Simulation summary

- tetragonal La<sub>2</sub>Pd<sub>5</sub>GaO<sub>2</sub> (I4/mmm, no. 139): r²SCAN net moment 0.00 μB/atom